Computed values

- LaFe3(BO3)4 [R32]: r2SCAN+U (remark: without scattering by spins) lattice thermal conductivity along a at 300 K by the Boltzmann equation in r2SCAN+U 4.11 W/(m K), lattice thermal conductivity along b at 300 K by the Boltzmann equation in r2SCAN+U 4.11 W/(m K), lattice thermal conductivity along c at 300 K by the Boltzmann equation in r2SCAN+U 4.06 W/(m K), lattice thermal conductivity in its best direction at 300 K by the Boltzmann equation in r2SCAN+U 4.11 W/(m K), mean lattice thermal conductivity with one isotope of each element at 300 K by the Boltzmann equation in r2SCAN+U 4.13 W/(m K)
- Cu6GdNaO8 [Pm-3]: r2SCAN+U (remark: without scattering by spins) lattice thermal conductivity along a at 300 K by the Boltzmann equation in r2SCAN+U 12.44 W/(m K), lattice thermal conductivity along b at 300 K by the Boltzmann equation in r2SCAN+U 12.44 W/(m K), lattice thermal conductivity along c at 300 K by the Boltzmann equation in r2SCAN+U 12.44 W/(m K), lattice thermal conductivity in its best direction at 300 K by the Boltzmann equation in r2SCAN+U 12.44 W/(m K), mean lattice thermal conductivity with one isotope of each element at 300 K by the Boltzmann equation in r2SCAN+U 12.64 W/(m K)
- Ca2NiO6Te [P21/c]: r2SCAN+U (remark: without scattering by spins) lattice thermal conductivity along a at 300 K by the Boltzmann equation in r2SCAN+U 5.59 W/(m K), lattice thermal conductivity along b at 300 K by the Boltzmann equation in r2SCAN+U 5.31 W/(m K), lattice thermal conductivity along c at 300 K by the Boltzmann equation in r2SCAN+U 5.70 W/(m K), lattice thermal conductivity in its best direction at 300 K by the Boltzmann equation in r2SCAN+U 6.26 W/(m K), mean lattice thermal conductivity with one isotope of each element at 300 K by the Boltzmann equation in r2SCAN+U 5.72 W/(m K)
- CrLaO6Te [P-31c]: r2SCAN+U (remark: without scattering by spins) lattice thermal conductivity along a at 300 K by the Boltzmann equation in r2SCAN+U 8.61 W/(m K), lattice thermal conductivity along b at 300 K by the Boltzmann equation in r2SCAN+U 8.61 W/(m K), lattice thermal conductivity along c at 300 K by the Boltzmann equation in r2SCAN+U 6.26 W/(m K), lattice thermal conductivity in its best direction at 300 K by the Boltzmann equation in r2SCAN+U 8.61 W/(m K), mean lattice thermal conductivity with one isotope of each element at 300 K by the Boltzmann equation in r2SCAN+U 7.88 W/(m K)
- CrO4Sb [Cmmm]: r2SCAN+U (remark: without scattering by spins) lattice thermal conductivity along a at 300 K by the Boltzmann equation in r2SCAN+U 45.79 W/(m K), lattice thermal conductivity along b at 300 K by the Boltzmann equation in r2SCAN+U 34.77 W/(m K), lattice thermal conductivity along c at 300 K by the Boltzmann equation in r2SCAN+U 75.64 W/(m K), lattice thermal conductivity in its best direction at 300 K by the Boltzmann equation in r2SCAN+U 75.64 W/(m K), mean lattice thermal conductivity with one isotope of each element at 300 K by the Boltzmann equation in r2SCAN+U 52.83 W/(m K)
- As2HLiO8V [Pc]: r2SCAN+U (remark: without scattering by spins) lattice thermal conductivity along a at 300 K by the Boltzmann equation in r2SCAN+U 3.33 W/(m K), lattice thermal conductivity along b at 300 K by the Boltzmann equation in r2SCAN+U 2.44 W/(m K), lattice thermal conductivity along c at 300 K by the Boltzmann equation in r2SCAN+U 2.65 W/(m K), lattice thermal conductivity in its best direction at 300 K by the Boltzmann equation in r2SCAN+U 3.33 W/(m K), mean lattice thermal conductivity with one isotope of each element at 300 K by the Boltzmann equation in r2SCAN+U 2.79 W/(m K)
- CuF6K2Li [Fm-3m]: r2SCAN+U (remark: without scattering by spins) lattice thermal conductivity along a at 300 K by the Boltzmann equation in r2SCAN+U 2.31 W/(m K), lattice thermal conductivity along b at 300 K by the Boltzmann equation in r2SCAN+U 2.31 W/(m K), lattice thermal conductivity along c at 300 K by the Boltzmann equation in r2SCAN+U 2.31 W/(m K), lattice thermal conductivity in its best direction at 300 K by the Boltzmann equation in r2SCAN+U 2.31 W/(m K), mean lattice thermal conductivity with one isotope of each element at 300 K by the Boltzmann equation in r2SCAN+U 2.32 W/(m K)
- Al2Ga2O9Sb2 [Pbam]: r2SCAN+U lattice thermal conductivity along a at 300 K by the Boltzmann equation in r2SCAN+U 3.68 W/(m K), lattice thermal conductivity along b at 300 K by the Boltzmann equation in r2SCAN+U 4.68 W/(m K), lattice thermal conductivity along c at 300 K by the Boltzmann equation in r2SCAN+U 6.54 W/(m K), lattice thermal conductivity in its best direction at 300 K by the Boltzmann equation in r2SCAN+U 6.54 W/(m K), free path beyond which half of the heat is carried at 300 K by the Boltzmann equation in r2SCAN+U 44.8 nm, mean lattice thermal conductivity with one isotope of each element at 300 K by the Boltzmann equation in r2SCAN+U 5.02 W/(m K)
- Mg2NiO3 [C2/m]: r2SCAN+U (remark: without scattering by spins) lattice thermal conductivity along a at 300 K by the Boltzmann equation in r2SCAN+U 26.45 W/(m K), lattice thermal conductivity along b at 300 K by the Boltzmann equation in r2SCAN+U 22.61 W/(m K), lattice thermal conductivity along c at 300 K by the Boltzmann equation in r2SCAN+U 24.86 W/(m K), lattice thermal conductivity in its best direction at 300 K by the Boltzmann equation in r2SCAN+U 27.02 W/(m K), mean lattice thermal conductivity with one isotope of each element at 300 K by the Boltzmann equation in r2SCAN+U 25.40 W/(m K)
- O4VZn2 [Imma]: r2SCAN+U (remark: without scattering by spins) lattice thermal conductivity along a at 300 K by the Boltzmann equation in r2SCAN+U 8.67 W/(m K), lattice thermal conductivity along b at 300 K by the Boltzmann equation in r2SCAN+U 6.08 W/(m K), lattice thermal conductivity along c at 300 K by the Boltzmann equation in r2SCAN+U 5.78 W/(m K), lattice thermal conductivity in its best direction at 300 K by the Boltzmann equation in r2SCAN+U 8.67 W/(m K), mean lattice thermal conductivity with one isotope of each element at 300 K by the Boltzmann equation in r2SCAN+U 6.90 W/(m K)
- Föppl-structure Li2O2: r2SCAN+U+rVV10 lattice thermal conductivity along a at 300 K by the Boltzmann equation in r2SCAN+U 8.40 W/(m K), lattice thermal conductivity along b at 300 K by the Boltzmann equation in r2SCAN+U 8.40 W/(m K), lattice thermal conductivity along c at 300 K by the Boltzmann equation in r2SCAN+U 6.24 W/(m K), share of the heat-carrying phonons' scattering that is by four-phonon collisions at 300 K by the Boltzmann equation in r2SCAN+U 16.5 %, free path beyond which half of the heat is carried at 300 K by the Boltzmann equation in r2SCAN+U 7.4 nm, mean lattice thermal conductivity with one isotope of each element at 300 K by the Boltzmann equation in r2SCAN+U 7.78 W/(m K)
- MnGeO3 [C2/c]: r2SCAN+U (remark: without scattering by spins) lattice thermal conductivity along a at 300 K by the Boltzmann equation in r2SCAN+U 4.99 W/(m K), lattice thermal conductivity along b at 300 K by the Boltzmann equation in r2SCAN+U 4.54 W/(m K), lattice thermal conductivity along c at 300 K by the Boltzmann equation in r2SCAN+U 6.53 W/(m K), lattice thermal conductivity in its best direction at 300 K by the Boltzmann equation in r2SCAN+U 7.59 W/(m K), mean lattice thermal conductivity with one isotope of each element at 300 K by the Boltzmann equation in r2SCAN+U 5.56 W/(m K)